First-principles data

| Formula | Case | Functional | Monoclinic cell angle [°] | Crystal volume per cation-sublattice site [Å^3] |
|---|---|---|---|---|
| Al-doped monoclinic Hf₀.₅Zr₀.₅O₂ (P21/c) with 6.25% of cation sites doped, charge-compensating O vacancies on 1.56% of O sites and uncompensated O vacancies on a further 3.12% | cell and ions relaxed to zero stress, single Hf₁₅Zr₁₅Al₂O₆₁ SQS cell | r²SCAN+rVV10 | 99.0 | 34.15 |